Simulation summary

Within r²SCAN+D3(BJ)-ATM, a neutral missing Zn atom (8-fold site) in SrMg₆Zn₄ (P6̄m2) (33-atom cell) is found to have a D(E) averaged from about 0.4 eV below to about 0.4 eV above EF of 0.378 states/eV per atom.

The (110) surface of Ti3Ru2Au (P4/mmm) (8.6 Å film) was studied in PBEsol, where its workfunction equals 4.54 eV.

Within PBEsol, LaNiGe (P6₃/mmc) is found to have a bulk modulus of 95 GPa.

The (100) surface of RhAg2F8 (C2/m) (14.5 Å film) was studied in AM05, where its D(E) averaged from about 0.2 eV below to about 0.2 eV above EF equals 0.766 states/eV per atom, its near-EF spin polarization equals -55.65 % and its largest atomic spin magnetic moment equals 0.951 μ_B.

Sc₃Au₂Al₄ (C2/m) was studied in HSE06 (remark: doubtful: it includes the strain energy of another functional's geometry), where its ΔHf equals -0.70 eV/atom.

A neutral missing Ge atom in KNaGeO₃ (Pna2₁) (48-atom cell) was studied in HLE17, where its cell spin magnetic moment equals 1.992 μ_B and its largest atomic spin magnetic moment equals 0.849 μ_B.

Within r²SCAN, the SnTe₃ (110) surface (P4/mmm) (12.6 Å film) is found to have a specific surface energy of 0.14 J/m².

Within MACE-MPA-0 (machine-learned potential), Al at the Cd position in Cs₃CdBr₅ (I4/mcm) (1 in 4) is found to have a substitutional energy of 0.26 eV.

the HgZnSeTe (112̄0) surface (P3m1) (4.3 Å film) was studied in r²SCAN, where its specific surface energy equals 0.14 J/m².

Within r²SCAN+D3(BJ), mitrofanovite Pt₃Te₄ (R3̄m) is found to have a D(E) averaged from about 0.4 eV below to about 0.4 eV above EF of 0.311 states/eV per atom.

Within r²SCAN, In₁₀N₂As₃PSb₄ (Pm) (remark: doubtful: it includes the strain energy of another functional's geometry) is found to have a mixing energy relative to In₅NP₂Sb₂ and In₅NAs₂Sb₂ in the R3m structure of 0.125 meV/atom.

Within r²SCAN, a neutral missing O atom (next to 1 Mo) in Sr₄MoVO₈ (Cmmm) (28-atom cell) is found to have a largest host-atom relaxation distance of 0.098 Å.

Ag₂Sn (P6̄2m) was studied in r²SCAN, where its lattice constant a equals 8.161 Å and its c-axis lattice parameter equals 3.114 Å.

Within r²SCAN+SOC, F at the S position (next to 2 Hf and 1 Sb) in a sheet of HfSbS₄ (1 in 24) (remark: doubtful: it includes the strain energy of another functional's geometry) is found to have a substitutional energy of -3.18 eV.

Within HISS, a 2D sheet of WMoS₂Te₂ (P2/m) (2 layers) is found to have an ionization energy of 6.43 eV.

S at the N position in U₂N₂Te (I4/mmm) (1 in 10) was studied in r²SCAN (remark: doubtful: it includes the strain energy of another functional's geometry), where its substitutional energy equals 2.11 eV.

Hf₂₄Ga₆SiC₁₇ (P31m) was studied in PBEsol, where its D(E) averaged from about 0.4 eV below to about 0.4 eV above EF equals 0.222 states/eV per atom.

Within r²SCAN, Sn substituting for Ge in B20 RuGe (P213) (1 in 16) is found to have a lattice constant a of 4.877 Å, a doped-site bond distance d_avg, averaged over the 13 nearest neighbours of 2.853 Å and a change in cell volume per atom of 1.397 %.

Si at the Tl position in Cs₂NaTlF₆ (Fm3̄m) (1 in 4) was studied in r²SCAN, where its substitutional energy equals -5.43 eV.

Bi4Se4I3Cl (Pm) was studied in WC (remark: doubtful: it includes the strain energy of another functional's geometry), where its mixing energy relative to BiSeI and BiSeCl in the Pnma structure equals 10.35 meV/atom.

Within r²SCAN, As at the Se position (site 1 of 3) in Cd₄Hg₂S₃Se₃ (Pmm2) (1 in 6) is found to have a substitutional energy of 2.17 eV.

Within PBEsol, Ca₂Li₈As₃P (Pm) is found to have a density of 2.665 g/cm³, an average nearest-neighbor distance ⟨dNN⟩ of 2.604 Å, a lattice constant a of 7.462 Å, a cell length b of 4.309 Å, a c-axis lattice parameter of 7.983 Å and a β (conventional cell) of 108.2 °.

Within r²SCAN, a 2D sheet of WMoSSe₃ (Pm) (2 layers) is found to have a computed electronic band gap of 1.17 eV.

Within SevenNet-l3i5 (machine-learned potential), Ni₂In₃Sn (Pn3̄m) is found to have an aggregate shear-wave velocity VS of 1.708 km s⁻¹ and a θD^el of 210.6 K.

Within HSE06, actinium oxybromide (P4/nmm) is found to have a computed largest Eg near the Fermi energy of 5.349 eV and a computed energy of the lowest unoccupied state relative to the highest occupied state of 5.349 eV.

Ti3Co2Ru2Al (C2/m) was studied in PBEsol+DMFT, where its highest long-lived on-site d-electron moment in the paramagnetic (PM) phase equals 0.383 μ_B, its largest instantaneous d-shell magnetic moment equals 1.570 μ_B and its m*/m_band equals 1.500.

the KTl₂Br₃ (010) surface (Immm) (9.8 Å film) was studied in r²SCAN, where its electron affinity (EA) equals 2.14 eV.

Zr substituting for Cu in Cu2ZnSnSe4 (I-42m) (1 in 10) was studied in BLYP (remark: doubtful: it includes the strain energy of another functional's geometry), where its substitutional energy equals -1.29 eV.

The (001) surface of PbAl2TiO6 (C2/c) (11.1 Å film) was studied in vdW-DF-C09 (remark: doubtful: it includes the strain energy of another functional's geometry), where its specific surface energy equals 1.24 J/m².

Within PBEsol, BeCdZn₂S₄ (Cm) is found to have a bulk modulus of 75 GPa.

Within r²SCAN, Li at the Ni position in Cu3Au-type PtNi₃ (1 in 24) is found to have a substitutional energy of -0.43 eV.

CdAt₂ (P3̄m1) was studied in HSE06+D3, where its lattice constant a equals 4.369 Å, its c-axis lattice parameter equals 7.173 Å, its density equals 7.455 g/cm³, its average nearest-neighbor distance ⟨dNN⟩ equals 3.085 Å and its mean interlayer distance equals 7.173 Å.